Computed values

* Nb2MoVS8 (P-6m2), Se substituting for S (site 2 of 4), 1 in 24: r2SCAN+D3(BJ)-ATM substitution energy 0.36 eV